Calculated properties

r2SCAN-D4//ωB97X-D3(BJ) predicts that gaseous CoCp(CO)(PH3) (name: carbonyl(cyclopentadienyl)(phosphine)cobalt) (remark: not checked against measurements) has an anion vertical detachment energy of 0.88 eV.
RPBE gives an ordered alloy with Sn substituting for 1 of 16 Si atoms in elemental silicon (Si) [Fd-3m, no. 227] (cell formula Si15Sn, SG F-43m, charge 0, shear plane (111), shear direction [11-2], other σ_ij = 0) a true shear stress (at 1.4% shear strain) of 0.70 GPa, a true shear stress (at 3.5% shear strain) of 1.69 GPa, a true shear stress (at 7% shear strain) of 3.19 GPa, a true shear stress (at 10.5% shear strain) of 4.39 GPa, a true shear stress (at 14% shear strain) of 5.34 GPa and a true shear stress (at 17.5% shear strain) of 5.97 GPa.